Simulation summary

Task: estimate the r2SCAN result for Ti2Mn2RhIrGa2 (space group P-4m2).
Answer: largest sphere-integrated spin magnetic moment 3.68 μB

Task: estimate the r²SCAN+U result for wakefieldite (CeVO4).
Answer: largest sphere-integrated spin magnetic moment 0.91 μB

Q: What does r²SCAN+U give for CrSb(SeO3)4 (space group P21/c)?
A: The largest sphere-integrated spin magnetic moment is 2.42 μB, the avg. spin splitting (VBM − 1 eV to VBM) is 0.006 eV, the average spin splitting within 1 eV above the conduction band minimum is 0.045 eV and the energy by which the best altermagnetic configuration is favored over the best non-altermagnetic one is 0.0 meV per magnetic atom.

Q: What does r2SCAN give for Ba2IrO5 (space group Pnma)?
A: The largest sphere-integrated spin magnetic moment is 1.02 μB and the energy by which the best altermagnetic configuration is favored over the best non-altermagnetic one is -55 meV per magnetic atom.

Task: estimate the r2SCAN result for MnPd2Te3 (space group C2/m).
Answer: largest sphere-integrated spin magnetic moment 4.01 μB

Q: What does r2SCAN give for Ce4PuS10 (space group I4/m)?
A: The largest sphere-integrated spin magnetic moment is 4.10 μB.

Task: estimate the r2SCAN result for TiTaPd6 (space group P4/mmm).
Answer: largest sphere-integrated spin magnetic moment 0.76 μB

Q: What does r²SCAN+U give for TlBa2LaCu2O7 (space group Pmm2)?
A: The largest sphere-integrated spin magnetic moment is 0.58 μB and the energy by which the best altermagnetic configuration is favored over the best non-altermagnetic one is -157 meV per magnetic atom.

Task: estimate the r2SCAN result for AmCd3P3 (space group P63/mmc).
Answer: largest sphere-integrated spin magnetic moment 6.11 μB, avg. spin splitting (VBM − 1 eV to VBM) 0.004 eV, average spin splitting within 1 eV above the conduction band minimum 0.004 eV, maximum current spin polarization 0.0 % and energy by which the best altermagnetic configuration is favored over the best non-altermagnetic one 0.0 meV per magnetic atom

Q: What does r²SCAN+U give for RbPu(CO3)2 (space group C2/c)?
A: The largest sphere-integrated spin magnetic moment is 4.48 μB.

Q: What does r²SCAN+U give for Mn2(SO3)(OH)2 (space group Pnma)?
A: The largest sphere-integrated spin magnetic moment is 4.24 μB, the avg. spin splitting (VBM − 1 eV to VBM) is 0.011 eV, the average spin splitting within 1 eV above the conduction band minimum is 0.016 eV and the energy by which the best altermagnetic configuration is favored over the best non-altermagnetic one is 1.1 meV per magnetic atom.

Q: What does r2SCAN give for Gd5Ru2O12 (space group C2/m)?
A: The largest sphere-integrated spin magnetic moment is 6.86 μB.